Computed values

## HfZrCS (space group P-3m1), Br substituting for S, 1 in 8
HSE06 results
substitution energy E_sub: 2.52 eV

## Cd2Zn3Te5 (cadmium zinc telluride) (space group Cm), substitutional copper impurity at the cadmium site (site 2 of 2), 1 out of 6
HSE06 results
remark: doubtful: it includes the strain energy of another functional's geometry
substitution energy E_sub: 1.52 eV

## Ba2MgPd4In3 intermetallic (space group C222), substitutional strontium impurity at the barium site, 1 out of 6
PET-OMat-S (machine-learned potential) results
substitution energy E_sub: -0.07 eV

## MnAl intermetallic (space group Pm-3m), substitutional magnesium impurity at the manganese site, 1 out of 16
PET-OMat-S (machine-learned potential) results
substitution energy E_sub: 1.45 eV

## BaYSe2F (space group P4/mmm), substitutional lanthanum impurity at the yttrium site, 1 out of 8
HSE06 results
substitution energy E_sub: 0.45 eV

## Zr3CN (space group R3m), Mo substituting for Zr (next to 3 N), 1 in 21
MACE-MPA-0 (machine-learned potential) results
substitution energy E_sub: 1.57 eV

## HgP2 (mercury phosphide) (space group P4_32_12), substitutional tellurium impurity at the phosphorus site (next to 2 P), 1 out of 32
PET-MAD-S 1.6+D3(BJ) (machine-learned potential) results
substitution energy E_sub: 0.81 eV

## Hg3ZnS2Se2 (space group Cmm2), Bi substituting for Zn, 1 in 4
PBEsol results
remark: doubtful
substitution energy E_sub: 1.80 eV

## Nb2AlC MAX phase, substitutional fluorine impurity at the carbon site, 1 out of 8
r²SCAN results
substitution energy E_sub: 0.38 eV

## kesterite Cu2ZnSnSe4 (space group I-4), substitutional yttrium impurity at the tin site, 1 out of 4
PET-OMAD-S (machine-learned potential) results
substitution energy E_sub: -2.57 eV

## TiSi3C4 (space group Amm2), substitutional vanadium impurity at the titanium site, 1 out of 6
r2SCAN+D3(BJ)-ATM results
substitution energy E_sub: 0.96 eV

## Y5Ir3 (space group P63/mcm), Ca substituting for Y (14-fold site), 1 in 20
r2SCAN+rVV10 results
substitution energy E_sub: 0.67 eV

## HfSeTe (space group P3m1), substitutional bismuth impurity at the selenium site (site 1 of 4), 1 out of 16
BEEF-vdW results
substitution energy E_sub: 2.67 eV

## Hg2Zn5S6Te (space group R3m), F substituting for S (site 2 of 6), 1 in 18
r²SCAN results
substitution energy E_sub: -0.96 eV

## SrCo2PAs (space group I4mm), substitutional iridium impurity at the cobalt site, 1 out of 10
BEEF-vdW results
remark: doubtful: it includes the strain energy of another functional's geometry
substitution energy E_sub: -0.02 eV

## Ca2CuO3 (calcium copper oxide) (space group Immm), substitutional phosphorus impurity at the copper site, 1 out of 5
PBEsol results
substitution energy E_sub: -1.75 eV

## CoAg2Al2 (space group I4mm), In substituting for Al (12-fold site), 1 in 10
PBEsol results
substitution energy E_sub: 0.47 eV

## LiAlSi2O6 (space group C222), Hg substituting for Al, 1 in 4
LAK results
remark: doubtful: it includes the strain energy of another functional's geometry
substitution energy E_sub: 10.32 eV

## inverse Heusler Mn2CoGa, substitutional ruthenium impurity at the cobalt site, 1 out of 8
N12 results
remark: doubtful: it includes the strain energy of another functional's geometry
substitution energy E_sub: 0.31 eV

## ZrAu (space group P4/mmm), Li substituting for Au, 1 in 16
r2SCAN+SOC results
remark: doubtful: it includes the strain energy of another functional's geometry
substitution energy E_sub: 1.18 eV

## Ir2Ga intermetallic (space group P2/m), substitutional cobalt impurity at the iridium site (next to 6 Ga and 7 Ir), 1 out of 16
r2SCAN+rVV10 results
substitution energy E_sub: 0.52 eV

## Ta3B4 (tantalum boride) (space group Immm), substitutional vanadium impurity at the tantalum site (12-fold site), 1 out of 15
r2SCAN+D3(BJ) results
substitution energy E_sub: 0.25 eV

## Nb2C (niobium carbide) (space group P-3m1), substitutional strontium impurity at the niobium site, 1 out of 18
PBEsol results
substitution energy E_sub: 4.40 eV

## In4GaAl3N8 (indium gallium aluminum nitride) (space group Pm), substitutional cadmium impurity at the indium site (site 2 of 4), 1 out of 8
rev-vdW-DF2 results
remark: doubtful: it includes the strain energy of another functional's geometry
substitution energy E_sub: 2.02 eV

## Pd8Au3 intermetallic (space group C2/m), substitutional platinum impurity at the gold site (next to 12 Pd), 1 out of 9
r²SCAN results
substitution energy E_sub: 0.25 eV

## Ta5VPt2 intermetallic (space group P-4m2), substitutional nickel impurity at the platinum site, 1 out of 8
r²SCAN results
substitution energy E_sub: 1.56 eV

## Sc4Zn intermetallic (space group I4/mmm), substitutional cadmium impurity at the zinc site, 1 out of 5
r²SCAN results
substitution energy E_sub: 0.33 eV

## K2B2ZrO6 (space group R-3m), Ca substituting for K, 1 in 8
SevenNet-l3i5 (machine-learned potential) results
substitution energy E_sub: -1.15 eV

## Co5B2Si (space group Fmmm), substitutional iron impurity at the cobalt site (3-fold site), 1 out of 20
r²SCAN results
substitution energy E_sub: 0.15 eV

## CaPt4Al6 intermetallic (space group P-6m2), substitutional germanium impurity at the aluminum site (5-fold site), 1 out of 18
HSE06 results
substitution energy E_sub: 0.92 eV

## HgTeSe2, Sb substituting for Se in a sheet, 1 in 24
LDA results
remark: doubtful: it includes the strain energy of another functional's geometry
substitution energy E_sub: 1.58 eV

## TiWCoPt intermetallic (space group Pmmm), substitutional tantalum impurity at the titanium site, 1 out of 8
PBEsol results
substitution energy E_sub: 0.29 eV